Computed values

Formula  Space group  Case  Functional  Remark  Result
Fe  Im-3m  interstitial B, ferromagnetic, under 1 bar each of B2H6 and H2, if no compound forms  RPBE  this method missed its lab check on heats of solution  log10 of the boron solubility (atoms per host atom) at 100 °C -3.7
AuAl2  Fm-3m  interstitial B, B takes a site of Au and pushes that atom out, under 1 bar each of B2H6 and H2, if no compound forms  RPBE on rescaled r2SCAN geometries  not checked against measurements; the lowest interstitial has a host atom off its site, which may take a high barrier to reach  log10 of the boron solubility (atoms per host atom) at 100 °C -30.4; log10 of the boron solubility (atoms per host atom) at 400 °C -14.1; log10 of the boron solubility (atoms per host atom) at 800 °C -6.4
Mo2C  Pbcn  interstitial B, under 1 bar each of B2H6 and H2, if no compound forms  r2SCAN  not checked against measurements  log10 of the boron solubility (atoms per host atom) at 100 °C -3.9
WN  Pm-3m  interstitial B, under 1 bar each of B2H6 and H2, if no compound forms  r2SCAN  not checked against measurements; beyond the dilute limit, so only a formal value  log10 of the boron solubility (atoms per host atom) at 100 °C 8.6; log10 of the boron solubility (atoms per host atom) at 400 °C 6.6; log10 of the boron solubility (atoms per host atom) at 800 °C 5.8